First-principles data

At the rev-vdW-DF2 level, the band of the bend of OH bonded to Si (mixed with the Si-O stretch of OH bonded to Si; motion of the slab's own bonds; 2 modes per cell) at the reacting site before the step O-H* + Mo(NtBu)2(NMe2)2 → O-Mo(NtBu)2(NMe2)* + HNMe2 on SiO2(101) (α-cristobalite, 4.9 single silanols/nm²) (cell covering 1.6 square nanometres) (remark: not checked against measurements) shows an IR intensity per cell with the field normal to the surface of 15 km/mol.